DFT results

PET-MAD-S 1.6 (machine-learned potential) run on Al4P2AsSb (space group No. 160) finished: lowest Γ-point phonon frequency excluding acoustic modes (imaginary reported as negative) = 54.12 1/cm
SevenNet-0+D3(BJ) (machine-learned potential) run on InGaSeTe (space group No. 156) finished: lowest Γ-point phonon frequency excluding acoustic modes (imaginary reported as negative) = 13.16 1/cm
GGA-PBEsol run on W2MoSi6 (space group No. 21) finished: lowest Γ-point phonon frequency excluding acoustic modes (imaginary reported as negative) = 155.6 1/cm
PET-OMAD-S+D3(BJ) (machine-learned potential) run on Ga5P2As3 (space group Imm2) finished: lowest Γ-point phonon frequency excluding acoustic modes (imaginary reported as negative) = 60.39 1/cm
PET-OMat-S (machine-learned potential) run on VNiSi (space group F-43m) finished: lowest Γ-point phonon frequency excluding acoustic modes (imaginary reported as negative) = 281.1 1/cm
GGA-PBE run on B4N3P (space group No. 8) finished: lowest Γ-point phonon frequency excluding acoustic modes (imaginary reported as negative) = 312.6 1/cm
PET-OMat-S (machine-learned potential) run on MnFe2 (space group No. 65) finished: lowest Γ-point phonon frequency excluding acoustic modes (imaginary reported as negative) = 63.79 1/cm
PET-MAD-S 1.6 (machine-learned potential) run on TiNbCN (space group No. 123) finished: lowest Γ-point phonon frequency excluding acoustic modes (imaginary reported as negative) = 184.0 1/cm
PET-OMat-S (machine-learned potential) run on Mn2CoNiP2 (space group No. 11) finished: lowest Γ-point phonon frequency excluding acoustic modes (imaginary reported as negative) = 139.0 1/cm
GGA-PBE run on AgFeAs (space group No. 129) finished: lowest Γ-point phonon frequency excluding acoustic modes (imaginary reported as negative) = 79.95 1/cm
MACE-MPA-0+D3(BJ) (machine-learned potential) run on HfTiSi2C4 (space group No. 156) finished: lowest Γ-point phonon frequency excluding acoustic modes (imaginary reported as negative) = 26.37 1/cm
GGA-PBEsol run on SnGeSTe (space group R3m) finished: lowest Γ-point phonon frequency excluding acoustic modes (imaginary reported as negative) = 73.00 1/cm
MACE-MPA-0 (machine-learned potential) run on VCo2NiSi2 (space group Pmn21) finished: lowest Γ-point phonon frequency excluding acoustic modes (imaginary reported as negative) = 88.59 1/cm
GGA-PBEsol run on NbWMo2 (space group No. 65) finished: lowest Γ-point phonon frequency excluding acoustic modes (imaginary reported as negative) = 98.34 1/cm
PET-MAD-S 1.6 (machine-learned potential) run on Sn2GeSeTe2 (space group No. 156) finished: lowest Γ-point phonon frequency excluding acoustic modes (imaginary reported as negative) = 43.83 1/cm
GGA-PBE run on Ta2WSi6 (space group No. 21) finished: lowest Γ-point phonon frequency excluding acoustic modes (imaginary reported as negative) = 121.9 1/cm
GGA-PBEsol run on GaAlBi2 (space group No. 156) finished: lowest Γ-point phonon frequency excluding acoustic modes (imaginary reported as negative) = 25.37 1/cm
PET-MAD-S 1.6 (machine-learned potential) run on Ti5C2N3 (space group No. 12) finished: lowest Γ-point phonon frequency excluding acoustic modes (imaginary reported as negative) = 227.6 1/cm
SevenNet-0 (machine-learned potential) run on TaW6 (space group No. 12) finished: lowest Γ-point phonon frequency excluding acoustic modes (imaginary reported as negative) = 77.53 1/cm
PET-OMAD-S (machine-learned potential) run on CaZn2Ge2 (space group P4/nmm) finished: lowest Γ-point phonon frequency excluding acoustic modes (imaginary reported as negative) = 32.99 1/cm
MACE-MPA-0 (machine-learned potential) run on SnSiO4 (space group C2221) finished: lowest Γ-point phonon frequency excluding acoustic modes (imaginary reported as negative) = 52.48 1/cm
PET-MAD-S 1.6 (machine-learned potential) run on SrAgCuSi (space group R3m) finished: lowest Γ-point phonon frequency excluding acoustic modes (imaginary reported as negative) = 94.67 1/cm
GGA-PBEsol run on Mn2AuAl (space group No. 47) finished: lowest Γ-point phonon frequency excluding acoustic modes (imaginary reported as negative) = 127.6 1/cm
SevenNet-0 (machine-learned potential) run on Ru5Pt (space group No. 59) finished: lowest Γ-point phonon frequency excluding acoustic modes (imaginary reported as negative) = -89.45 1/cm